hybrid DFT (HSE06) predicts that CaSc2TiO6 (space group R3) has a theoretical minimum direct band gap of 5.24 eV and a bandgap calculated with spin–orbit coupling (SOC) of 5.20 eV.
DFT (r2SCAN) predicts that FeIr5 (space group Cmmm, orthorhombic) has a Fe–Ir nearest-neighbor distance of 2.69 Å and a nearest-neighbour Ir–Ir distance of 2.69 Å.
r2SCAN + spin-orbit coupling gives BaV2F6 (space group P-31m) an orbital magnetic moment of vanadium with spins along c of -0.026 μ_B and a V orbital moment for magnetization along [1 −1 0] of -0.026 μ_B.
DFT (r2SCAN) gives SrAlSi (space group P63/mmc) an interband part of Im ε(ω) at a photon energy of 0.5 eV of 3.7, an interband part of Im ε(ω) at a photon energy of 0.75 eV of 3.5, an interband part of Im ε(ω) at a photon energy of 1 eV of 19, an interband part of Im ε(ω) at a photon energy of 1.25 eV of 8.0, an interband part of Im ε(ω) at a photon energy of 1.5 eV of 4.6 and an interband part of Im ε(ω) at a photon energy of 2 eV of 5.4.
hybrid DFT (HSE06) gives AgBi3O6 (space group P2/m, monoclinic) a theoretical E_gap of 1.51 eV.
DFT (r2SCAN) predicts that RbSrIrH6 (space group F-43m, cubic) has an electron effective mass of 0.70 mₑ.
r2SCAN+rVV10 predicts that CsNaZnCl4 (space group P21/m, monoclinic) has a Zn–Cl nearest-neighbor distance of 2.23 Å, a Na–Cl nearest-neighbor distance of 2.70 Å and a Cs–Cl nearest-neighbor distance of 3.30 Å.
DFT (r2SCAN) gives CuAu (space group Pm-3m, cubic) a mean Bader effective charge QB of Cu of 0.38 e and a mean Bader effective charge QB of Au of -0.38 e.